Simulation summary

At the r2SCAN level, Mn3Pd3Au2 in Cmmm shows a mean Bader effective charge QB of Mn of 0.91 e, a mean Bader effective charge QB of Pd of -0.43 e and a mean Bader effective charge QB of Au of -0.72 e.
According to r2SCAN, In3ZnSc2 in Fmmm has a mean Bader effective charge QB of Sc of 1.33 e, a mean Bader effective charge QB of Zn of -0.48 e and a mean Bader effective charge QB of In of -0.73 e.
According to r2SCAN+U, Mn3MgCu2O8 in P4_332 has a mean Bader effective charge QB of Cu of 0.88 e, a mean Bader effective charge QB of Mg of 1.76 e, a mean Bader effective charge QB of Mn of 1.95 e and a mean Bader effective charge QB of O of -1.17 e.
According to r2SCAN, AlLa8 in I4/mmm has a mean Bader effective charge QB of La of 0.18 e and a mean Bader effective charge QB of Al of -1.44 e.
At the r2SCAN level, In3Zn11 in Immm shows a mean Bader effective charge QB of Zn of -0.08 e and a mean Bader effective charge QB of In of 0.28 e.
At the r2SCAN level, Sr2CuTe2F2 in P-4m2 shows a mean Bader effective charge QB of Sr of 1.61 e, a mean Bader effective charge QB of Cu of 0.23 e, a mean Bader effective charge QB of Te of -0.85 e and a mean Bader effective charge QB of F of -0.88 e.
At the r2SCAN level, ThCr2Si2-type Ni2KSe2 shows a mean Bader effective charge QB of K of 0.80 e, a mean Bader effective charge QB of Ni of 0.39 e and a mean Bader effective charge QB of Se of -0.79 e.
According to r2SCAN, RbSrInO3 in Cmcm has a mean Bader effective charge QB of Rb of 0.82 e, a mean Bader effective charge QB of Sr of 1.56 e, a mean Bader effective charge QB of In of 1.82 e and a mean Bader effective charge QB of O of -1.40 e.
At the r2SCAN level, Co5ZrSi3 in P6_3/m shows a mean Bader effective charge QB of Zr of 1.75 e, a mean Bader effective charge QB of Co of -0.47 e and a mean Bader effective charge QB of Si of 0.20 e.
At the r2SCAN level, InZnF3 in Pm-3m shows a mean Bader effective charge QB of Zn of 1.51 e, a mean Bader effective charge QB of In of 0.96 e and a mean Bader effective charge QB of F of -0.82 e.
At the r2SCAN level, Pt4ScYSi2 in Amm2 shows a mean Bader effective charge QB of Y of 1.78 e, a mean Bader effective charge QB of Sc of 1.71 e, a mean Bader effective charge QB of Pt of -1.25 e and a mean Bader effective charge QB of Si of 0.76 e.
At the r2SCAN+rVV10 level, Ba3Ca2Sb4 in C2/m shows a mean Bader effective charge QB of Ba of 1.30 e, a mean Bader effective charge QB of Ca of 1.36 e and a mean Bader effective charge QB of Sb of -1.66 e.
At the r2SCAN level, Cr2InTlO8 in C2/m shows a mean Bader effective charge QB of Tl of 0.92 e, a mean Bader effective charge QB of In of 2.10 e, a mean Bader effective charge QB of Cr of 2.21 e and a mean Bader effective charge QB of O of -0.93 e.
According to r2SCAN, Ca3MgAg8 in R3m has a mean Bader effective charge QB of Ca of 1.36 e, a mean Bader effective charge QB of Mg of 1.24 e and a mean Bader effective charge QB of Ag of -0.67 e.
At the r2SCAN level, Fe2Ti4Si5 in Ibam shows a mean Bader effective charge QB of Ti of 1.22 e, a mean Bader effective charge QB of Fe of 0.02 e and a mean Bader effective charge QB of Si of -0.98 e.
According to r2SCAN, Y2CuZn5 in Cmcm has a mean Bader effective charge QB of Y of 1.67 e, a mean Bader effective charge QB of Cu of -0.99 e and a mean Bader effective charge QB of Zn of -0.47 e.
At the r2SCAN level, ZnMn2N in Cmcm shows a mean Bader effective charge QB of Mn of 0.93 e, a mean Bader effective charge QB of Zn of -0.29 e and a mean Bader effective charge QB of N of -1.57 e.
According to r2SCAN, Ta5Ga2Ge in I4/mcm has a mean Bader effective charge QB of Ta of 0.67 e, a mean Bader effective charge QB of Ga of -1.01 e and a mean Bader effective charge QB of Ge of -1.32 e.
At the r2SCAN level, YSc4Ru5 in P4/mmm shows a mean Bader effective charge QB of Y of 1.45 e, a mean Bader effective charge QB of Sc of 1.49 e and a mean Bader effective charge QB of Ru of -1.48 e.
At the r2SCAN level, Sn2AgZr in P4/nmm shows a mean Bader effective charge QB of Zr of 1.34 e, a mean Bader effective charge QB of Ag of -0.36 e and a mean Bader effective charge QB of Sn of -0.49 e.
At the r2SCAN+rVV10 level, C10H4O2S4 in P-1 shows a mean Bader effective charge QB of C of 0.15 e, a mean Bader effective charge QB of H of 0.09 e, a mean Bader effective charge QB of O of -1.15 e and a mean Bader effective charge QB of S of 0.10 e.
At the r2SCAN level, Al2Ti6O in Fm-3m shows a mean Bader effective charge QB of Ti of 0.67 e, a mean Bader effective charge QB of Al of -1.23 e and a mean Bader effective charge QB of O of -1.55 e.
According to r2SCAN, ZrNiCuTe3 in C2/m has a mean Bader effective charge QB of Cu of 0.10 e, a mean Bader effective charge QB of Ni of 0.03 e, a mean Bader effective charge QB of Zr of 1.70 e and a mean Bader effective charge QB of Te of -0.61 e.
According to r2SCAN, CrGdOSe2 in C2/m has a mean Bader effective charge QB of Gd of 2.03 e, a mean Bader effective charge QB of Cr of 1.35 e, a mean Bader effective charge QB of O of -1.34 e and a mean Bader effective charge QB of Se of -1.01 e.